Computed values

ScRuFe2C [P4/mmm], neutral Ru_{Fe}, 30-atom supercell, referenced to the pure elements; PET-OMat-S (machine-learned potential); ΔE_f -0.07 eV
Ti4Nb4Zn (100) surface [I4/mmm], slab thickness = 4.7 Å; r²SCAN+rVV10; D(E) averaged from about 0.2 eV below to about 0.2 eV above E_F 1.242 states/eV per atom
Al2NP (010) surface [Cm], slab thickness = 5.2 Å; HSE; theoretical bandgap energy 1.75 eV
Ti2GaGe3 [Amm2], (110) surface, 7.7 Å film; r²SCAN; average distance from each atom to its closest neighbor 2.569 Å; extent of the slab's atomic coordinates along the surface normal 6.811 Å; minimum distance between any two atoms 2.477 Å